First-principles data

We ran rVV10 on ZrSn2S3Se3 in R3 and found that its lowest zone-center optical phonon frequency (negative if imaginary) is 53.90 1/cm.
When Al2Co2Si in P-3m1 is calculated with r2SCAN meta-GGA, the lowest zone-center optical phonon frequency (negative if imaginary) is 232.0 1/cm.
We ran DFT (PBEsol) on Co3NiFe4 in Im-3m and found that its lowest zone-center optical phonon frequency (negative if imaginary) is -58.12 1/cm.
We ran DFT-LDA on Mg2K2Si2O7 in P-31m and found that its lowest zone-center optical phonon frequency (negative if imaginary) is 136.3 1/cm.
We ran DFT (PBEsol) on Al3Ga2P4As in Imm2 ((010)-plane biaxial strain: +2.4%) and found that its lowest zone-center optical phonon frequency (negative if imaginary) is 74.51 1/cm.
When GeSiC in Cm is calculated with r2SCAN meta-GGA, the lowest zone-center optical phonon frequency (negative if imaginary) is 126.1 1/cm.
When NiCoGe4 in R-3m is calculated with DFT (PBEsol), the lowest zone-center optical phonon frequency (negative if imaginary) is 76.70 1/cm.
When Na2CsAs in R-3m is calculated with PET-MAD-S 1.6 (machine-learned potential), the lowest zone-center optical phonon frequency (negative if imaginary) is 36.29 1/cm.
We ran HSE06 hybrid DFT on ZnAgIn2Ba in I4mm and found that its lowest zone-center optical phonon frequency (negative if imaginary) is 71.24 1/cm.
When NbPdGe in I4/mmm is calculated with DFT (PBEsol), the lowest zone-center optical phonon frequency (negative if imaginary) is 93.86 1/cm, the phonon-limited basal-plane resistivity at 300 K is 53.55 μΩ·cm, the c-axis ρ_e-ph at 300 K is 50.85 μΩ·cm, the e-ph coupling constant is 0.310 and the mean free path l_e of conduction electrons at 300 K is 4.775 nm.
When Ni2Pd3Mg in P-3m1 is calculated with DFT (PBEsol), the lowest zone-center optical phonon frequency (negative if imaginary) is 81.53 1/cm.
We ran HSEsol on GaZnTi2 in P4/mmm and found that its lowest zone-center optical phonon frequency (negative if imaginary) is 165.3 1/cm.